Calculated properties

Crystal, Space group, Functional, Remark, Highest Γ-point phonon frequency [cm^-1]
ordered InP0.5As0.5, "R3m, rhombohedral", r2SCAN+D4, without LO-TO splitting, 309
ordered Ta0.5Nb0.5P, "Imm2, orthorhombic", PET-MAD-S 1.6 (machine-learned potential), without LO-TO splitting, 367